formula, space group, case, method, result, measured
ReRuB₂(112̄4) slab, No. 187, -, r²SCAN, specific surface energy 3.2 J/m², -
CaZnAlGe₂, No. 156, spin-orbit: if heavy, linear response in r2SCAN, EPC constant λ 0.40, -
AgCu2PSe4, I-42m, (102) surface, r²SCAN, specific surface energy 0.4 J/m², -
Pb2DyTaO6, P21/c, -, r²SCAN, mass per unit volume 9.69 g/cm³, -
tetragonal SiS2, I-42d, -, AMSET (on r2SCAN's bands), μn (photodiode) 95.7 cm²/Vs; photodiode hole mobility μh 23.9 cm²/Vs, -
Bi₆GeTe₉I₂, No. 164, -, r2SCAN+rVV10, average volume per atom 35 Å³/atom, -
Fe9O10, P-1, -, r2SCAN+U, net magnetization 0.3 μB/atom, -
HgPt₃S₄, No. 14, carriers: electrons, HSE06, "HSE06 electron effective mass along the lightest direction 0.44 m₀; maximum eigenvalue of the electron effective mass tensor at the HSE06 level 1.10 m₀; assured m*_DOS,e (HSE06) 1.43 m₀; electron complexity factor (HSE06) 3.7; assured Nv*K* for electrons (HSE06) 3.4; min[E_CB2(k) − E_CB1(k)] for k near the CBM (HSE06) 0.04 eV", -
Zn₂GeP₂Se, No. 119, -, r²SCAN, ΔEf -0.4 eV/atom, -
GaAlSi2Se2, P-3m1, (10-15) surface, r2SCAN+D4, specific surface energy 1.0 J/m², -
LiMnF₃, No. 62, -, r2SCAN+U, net magnetization 0.0 μB/atom, -
Zr₅O₂, No. 15, -, r²SCAN, net magnetization 0.0 μB/atom, -
RbGaSi₇P₂, No. 14, -, Boltzmann equation in r2SCAN, "Wigner coherence term as a fraction of the total lattice thermal conductivity at 300 K (r2SCAN, Boltzmann transport) 6.15 %; ratio of the largest to the smallest principal lattice thermal conductivity at 300 K calculated with r2SCAN 4.1; r2SCAN phonon thermal conductivity κph in the direction of poorest heat conduction at 300 K 2.13 W m⁻¹ K⁻¹; r2SCAN average phonon linewidth-to-frequency ratio at 300 K 0.6 %; BTE-calculated mean phonon thermal conductivity κph at 300 K using the r²SCAN functional 6.22 W m⁻¹ K⁻¹", -
Gd₂O₃, No. 167, temperature: 300, "Boltzmann equation in PET-OMat, on a structure that the potential relaxed and DFT didn't", "off-diagonal fraction κOD/κL at 300 K (phonon Boltzmann transport, MLFF) 3.96 %; MLIP-BTE ratio of four-phonon to total scattering for heat-conducting modes at T = 300 K 4.7 %; Λ at κ_cum/κL = 0.5 (MLP-based phonon BTE, 300 K) 70.2 nm; κL along a at 300 K (MLIP, BTE) 8.61 W m⁻¹ K⁻¹; κ_lat along the b axis at 300 K from the phonon Boltzmann equation with a machine-learned potential 8.61 W m⁻¹ K⁻¹; c-axis κ_lat at 300 K from Boltzmann transport with a machine-learned force field 7.78 W m⁻¹ K⁻¹", Gd2O3 (Ia-3): thermal conductivity 0.1 W/(cm K)
Y₂AlMoO₆, No. 14, -, "r2SCAN+U, with HSE06's ε∞", ω_max(Γ) with LO–TO splitting 722 1/cm, -
W₂ReTc, No. 225, -, r²SCAN, mass per unit volume 17.76 g/cm³; energy of cohesion 7.38 eV/atom; N(EF) 0.885 per eV per atom, -